Computed values

Within r2SCAN+rVV10, an S atom (bonded to 3 Ir of the surface) of reacted COS (split into CO (on Ir) and S (on Ir)) on Ir(111), with a quarter layer of O in fcc hollows (2×2) (coverage 0.98 per nm²) (remark: other products may be lower) is found to have a shortest S–Ir bond length to the surface of 2.28 Å, a longest adsorbate–surface S–Ir bond of 2.30 Å and a height along the surface normal, measured from the adsorbate-free slab's topmost heavy atom of 0.6 Å.